Calculated properties

r²SCAN+rVV10 gives C5H5N5O (P21/c) a me* (32° from a*) of 1.2 m₀, an electron m* at 16° relative to [101̄] of 2.8 m₀ and a conduction-band effective mass along b of 34 m₀.
r²SCAN+rVV10 gives Tl₃Sc₂CrSe₆ (C2/m) an electron effective mass at 4° from the normal to the ab plane of 1.7 m₀, a conduction-band effective mass along b of 2.1 m₀ and an effective mass of electrons at an angle of 4° to the crystallographic a axis of 3.6 m₀.
r²SCAN+U predicts that PbBeCrF6 (P1) has an effective electron mass m*e (∥ [101̄]) of 1.5 m₀, a me* at 6° from the (010) plane normal of 2.9 m₀ and an electron m* at 6° relative to [101] of 6.3 m₀.
DFT-r2SCAN predicts that Y3BeCrS7 (P63) has an in-plane (ab) electron effective mass of 9.7 m₀ and an electron effective mass along the c axis of 1.4 m₀.
r²SCAN+rVV10 gives Ba₃Sb₄O (P2₁/c) a conduction-band effective mass along b of 0.50 m₀, a me* (20° from a*) of 0.64 m₀ and an effective electron mass at 20° to the c direction of 1.2 m₀.
r²SCAN+rVV10 predicts that Na₃Sr₂EuBiAs₂ (Amm2) has an electron effective mass along a of 0.090 m₀, an electron effective mass along the c axis of 0.32 m₀ and a conduction-band effective mass along b of 0.46 m₀.
DFT-r2SCAN predicts that Nd₇O₅(SeO₃)₄Cl₃ (P1̄) has an electron effective mass at 7° from the b axis of 2.3 m₀, a me* (7° from a*) of 15 m₀ and an effective electron mass at 2° to the c direction of 24 m₀.
r²SCAN+rVV10 gives Cs₃La₂ErTe₆ (C2/m) an electron effective mass at 3° from the normal to the ab plane of 0.63 m₀ and an electron effective mass perpendicular to that direction of 0.50 m₀.
r²SCAN+rVV10 gives C₁₀H₁₃BiCl₂O₂ (P1̄) an electron effective mass at 17° from the b axis of 5.5 m₀, an electron effective mass at 20° from the normal to the ab plane of 8.0 m₀ and an electron m* at 21° relative to [11̄1] of 12 m₀.
r²SCAN+U predicts that Bi₂NiO₆ (P4₂/mnm) has an in-plane (ab) electron effective mass of 0.54 m₀ and an electron effective mass along the c axis of 0.34 m₀.
DFT-r2SCAN gives Tl₂NpO₂F₄ (C2/m) a conduction-band effective mass along b of 9.7 m₀.
r²SCAN+rVV10 predicts that CsRbKSb (P3̄m1) has an in-plane (ab) electron effective mass of 0.21 m₀ and an electron effective mass along the c axis of 0.19 m₀.